transition state for diffusion of H into the Mo/Si-terminated tetragonal MoSi2(110) surface, the most weakly bound atom of an adsorbed layer of 9.3 H atoms/nm² (5 per cell), with the others left on the surface, between its most stable site on the surface and that up to 2.15 Å deep / rev-vdW-DF2 / vertical offset of H above the highest atoms of the clean substrate: -0.19 Å / nearest-neighbor H–Si distance: 1.70 Å / nearest-neighbor H–Mo distance: 1.73 Å / d(H–H) to the nearest other atom of the adlayer: 2.46 Å / partial charge on H from Bader analysis: -0.56 e